r²SCAN+rVV10 predicts that the reaction O-H* + O-Mo(NtBu)2(NMe2)* → (O)2Mo(NtBu)2* + HNMe2 (later ligand exchange; following O-H* + Mo(NtBu)2(NMe2)2 → O-Mo(NtBu)2(NMe2)* + HNMe2; the grafted Mo is bonded to one O of the surface) on amorphous SiO2 with 4.1 OH per nm² (1.45 nm² cell) (remark: one patch of a glass that a learned potential made) has a d(H–N) at the TS (bond formed) of 1.11 Å, a d(Mo–O) at the TS (bond formed) of 3.03 Å, a transition-state interatomic distance of the O–H bond broken in the reaction of 1.43 Å, a transition-state interatomic distance of the Mo–N bond broken in the reaction of 2.13 Å and a lower bound on ν‡ (imaginary mode, absolute value) of 62 1/cm.